Within r2SCAN, B-doped Σ5 (001) twist grain boundary in bcc W (Γ = 1/1.00 atoms/nm²) (remark: not checked against measurements) is found to have a solute energy at the most stable free-surface site on either side of the fracture, relative to interstitial solution in bulk W (negative = segregates) of -4.16 eV.